1. Heusler Ru2FeSn, (110) facet, 4.3 Å slab: GGA-PBE (remark: doubtful: it includes the strain energy of another functional's geometry) surface energy 1.67 J m-2
2. L21 Co2MnGa, neutral gallium-on-cobalt antisite (Ga(Co)), 32-site supercell, all Δμ = 0 relative to the elemental phases: PET-OMat-S (machine-learned potential) ΔE_f 0.76 eV
3. Ti-Fe compound TiFe, film, in (110) orientation,, t ≈ 12 Å, outermost Fe atoms replaced with Cr: GGA-PBEsol mean NN distance 2.521 Å, vertical distance between the top and bottom atoms 10.39 Å, first-neighbor distance from a substitutional site to the film's host atoms 2.522 Å
4. MnP-type nickel germanide: r²SCAN (remark: doubtful: it includes the strain energy of another functional's geometry) formation energy per atom -0.27 eV per atom
5. Au-Cu-Sn compound AuCuSn8 (C222, orthorhombic), (100) facet, 13.3 Å slab: revPBE work function 3.93 eV
6. cinnabar mercuric telluride (P3121, trigonal), (10-10) facet, 14.3 Å slab: GGA-PBEsol VBM depth below vacuum 4.90 eV [experiment: HgTe (F-43m): ionisation energy = 5.5 eV (photoelectric threshold)]
7. GeSi7 (I-42m), neutral Si vacancy (site 3 of 3), 32-atom cell: GGA-PBEsol calculated energy gap between occupied and unoccupied states 0.000 eV
8. Ge1 Si5 Sn2 (Cm, monoclinic), neutral missing tin atom (V(Sn)) (site 3 of 4), 48-site supercell, all Δμ = 0 relative to the elemental phases: PET-OMat-S (machine-learned potential) ΔE_f 2.39 eV
9. Ta-W-Mo compound TaWMo (P3m1, trigonal): BLYP electronic DOS in a window of about ±0.4 eV centered on the Fermi energy 0.504 states/eV per atom
10. scandium tantalum boride ScTaB2 (Pmn21, orthorhombic), (100) facet, 7.8 Å slab: GGA-PBE calculated bandgap energy 0.00 eV
11. α-zirconium, (0001) facet, 12.8 Å slab: WC electronic DOS in a window of about ±0.2 eV centered on the Fermi energy 1.246 states/eV per atom
12. Cd2 Se1 Te1 (P-4m2, tetragonal): revPBE+D3(BJ) modulus of rigidity (Hill average) 12.26 GPa, Young's modulus (Voigt–Reuss–Hill average) 33.84 GPa, excess enthalpy over a mechanical mixture of F-43m CdTe and F-43m CdSe 10.99 meV/atom, Hill-averaged Poisson ratio 0.380, polycrystalline longitudinal sound velocity 3.324 km s⁻¹, transverse acoustic velocity v_T in polycrystalline form 1.461 km s⁻¹